With GGA-PBE, we obtain for the (0001) surface plane of hexagonal gadolinia (17.9 Å film) a surface energy γ of 0.7 J m-2.
With PET-OMAD-S (machine-learned potential), we obtain for the (0001) surface plane of geikielite (magnesium metatitanate) (18.5 Å film) a surface energy γ of 1.1 J m-2.
With GGA-PBE, we obtain for the (112̄0) surface plane of MnVN₂ (R3̄m) (4.3 Å film) a surface energy γ of 1.6 J m-2.
Calculations on the (100) surface of HgTe (I-4m2) (8.8 Å film) with PET-OMat-S (machine-learned potential) yield a surface energy γ of 0.1 J m-2.
Calculations on the (0001) surface plane of hcp rhodium metal (P6₃/mmc) (8.8 Å film) with PET-OMat-S (machine-learned potential) yield a surface energy γ of 2.0 J m-2.
With GGA-PBE, we obtain for the (100) surface plane of NaAu₂CdGe₂ (Imm2) (8.6 Å film) a surface energy γ of 0.6 J m-2.
Calculations on the (100) surface of Al5PAs4 (I-4m2) (8.0 Å film) with DFT-LDA (remark: doubtful: it includes the strain energy of another functional's geometry) yield a surface energy γ of 1.0 J m-2.
With DFT-LDA, we obtain for the (010) surface of Cd2Hg3ZnTe6 (Cm) (13.5 Å film) a surface energy γ of 0.3 J m-2.
With GGA-PBEsol, we obtain for the (101) surface of CuO (P42/mmc) (5.0 Å film) a surface energy γ of 0.6 J m-2.
Calculations on the (110) surface plane of cubic potassium fluorosilicate (Fm3̄m) (11.7 Å film) with GGA-PBE yield a surface energy γ of 0.2 J m-2.
Calculations on the (010) surface plane of Ba₃Zn₂As₄ (C2/m) (9.0 Å film) with optB86b-vdW (remark: doubtful: it includes the strain energy of another functional's geometry) yield a surface energy γ of 0.8 J m-2.
With PET-OMat-S (machine-learned potential), we obtain for the (11-20) surface of AgAl (R-3m) (7.4 Å film) a surface energy γ of 0.8 J m-2.
With DFT-LDA, we obtain for the (110) surface plane of B2 HfRu (Pm3̄m) (9.1 Å film) (remark: doubtful: it includes the strain energy of another functional's geometry) a surface energy γ of 2.6 J m-2.
With SevenNet-l3i5+D3(BJ) (machine-learned potential), we obtain for the (010) surface plane of InGa₃As₄ (Cm) (10.2 Å film) a surface energy γ of 0.7 J m-2.
With GGA-PBE, we obtain for the (001) surface of Co3Cu2 (C2/m) (3.9 Å film) (remark: doubtful: it includes the strain energy of another functional's geometry) a surface energy γ of 2.4 J m-2.
With SevenNet-l3i5 (machine-learned potential), we obtain for the (010) surface plane of TiTaWMo (Cmm2) (9.1 Å film) a surface energy γ of 2.1 J m-2.